Calculated properties

We ran PBEsol on a perovskite cell of 8 SrTiO3 units with 4 of its strontium atoms replaced by barium (one quasi-random cell, (001) film clamped to the lattice of SrRuO3, space group P42mc) (remark: not checked against measurements; for one orientation of the dopants) and found that its lowest zone-center optical phonon (40-atom cell, no LO-TO splitting) is 74 cm-1 and its highest zone-center optical phonon (40-atom cell, no LO-TO splitting) is 805 cm-1. We ran rev-vdW-DF2//r2SCAN+rVV10 on the etch step (*O)SiF3 + CF4(g) → *OCF3 + SiF4(g) (CF4 breaking the last Si-O back bond; once the site has reacted with 2 HF) on (101)-oriented α-cristobalite SiO2 with 4.9 single surface silanol groups per square nanometer (simulation cell of 1.63 nm²) (remark: not checked against measurements) and found that its adsorption energy before reaction (negative if bound) is -0.15 eV, its reaction energy (from the separated reactants to the separated products) is -0.10 eV, its reaction energy (from the separated reactants to the adsorbed products, before desorption) is -0.13 eV and its desorption energy of the gaseous product is 0.03 eV. When polar orthorhombic (Pca21) HfO2 with Sc on 6.25% of the cation sites and compensating vacancies on 1.56% of the O sites (stress-free, one quasi-random Hf30Sc2O63 cell, uniform polarization reversal with the polar and spacer layers swapping roles) is calculated with r²SCAN (remark: not checked against measurements), the energy of the reversed state relative to the start, with the dopants left in place is 12.2 meV per formula unit and the spontaneous polarization (half the charge switched along c) is 48.8 μC/cm². We ran LAK on r2SCAN geometries on an O atom (bonded to 1 In, 1 Ga and 1 Zn; to 1 In, 1 Ga and 2 Zn without the defect; 2.69 Å from the defect) at an O vacancy holding one H (charge -1; as H on metal; the missing O was bonded to 1 In, 1 Ga and 1 Zn; nearest metals Zn at 2.0 Å, In at 2.1 Å, Ga at 2.2 Å, Ga at 2.6 Å and Ga at 2.9 Å) in amorphous InGaZnO4 (remark: such values missed their lab check; a learned potential made the glass; it may ionize in a larger cell; metals trap two of the electrons, and in HSE06 such forms are almost never as stable as charge +1; the sign means little, as η is near 1) and found that its quadrupole coupling C_Q of ¹⁷O is 3.10 MHz.